{"compound": "LaYO2Te", "space_group": "I4mm", "method": "r2SCAN with spin–orbit coupling", "undoped Seebeck coefficient (a, 900 K) [μV/K]": 760, "undoped Seebeck coefficient (c, 900 K) [μV/K]": 1055}